Calculations on an ordered monolayer of the phosphonic acid C10H6F17O3P (R-PO(OH)2 → RPO3H* + H*, R = 1H,1H,2H,2H-perfluorodecyl, H* on a surface anion) on clean α-Al$_2$O$_3$(1$\bar{1}$02) surface (2.05 × 10¹⁴ molecules/cm², 1 per cell) with rev-vdW-DF2 (remark: this kind of calculation missed its lab check; such tilts were far too large) yield an angle between the chain axis and the surface normal of 61 °.
With rev-vdW-DF2, we obtain for an ordered monolayer of the sulfonic acid C8H18O3S (R-SO3H → RSO3* + H*, R = octyl, H* on a surface anion) on bare RuO2(110) (2.55 molecules per nm², 1 per cell) (remark: this kind of calculation missed its lab check; r2SCAN+rVV10's magnetism here may be an artefact; such tilts were far too large; without spin, though the layer may be magnetic) an angle between the chain axis and the surface normal of 64 °.
Calculations on an ordered monolayer of the aminosilane C16H37NSi (O-H* + R-SiMe2(NMe2) → O-SiMe2R* + HNMe2, R = dodecyl) on hydroxylated rutile SnO2(110), with 4.7 terminal OH and 4.7 bridging OH per nm² (2.33 × 10¹⁴ molecules/cm², 1 per cell) with rev-vdW-DF2 (remark: this kind of calculation missed its lab check; sensitive to the slab's thickness; such tilts were far too large) yield an angle between the chain axis and the surface normal of 64 °.
Calculations on an ordered monolayer of the thiol C11H25NS (R-SH → RS* + ½ H2, R = 11-aminoundecyl) on pristine (111) facet of Ni (3.85 × 10¹⁴ molecules/cm², 1 per cell) with rev-vdW-DF2 (remark: this kind of calculation missed its lab check; such tilts were far too large) yield an angle between the chain axis and the surface normal of 47 °.
Calculations on an ordered monolayer of the phosphonic acid C8H19O3P (R-PO(OH)2 → RPO3H* + ½ H2, R = octyl) on clean RuAl(110) surface (3.99 × 10¹⁴ molecules/cm², 1 per cell) with rev-vdW-DF2 (remark: this kind of calculation missed its lab check; r2SCAN+rVV10's magnetism here may be an artefact; such tilts were far too large) yield an angle between the chain axis and the surface normal of 48 °.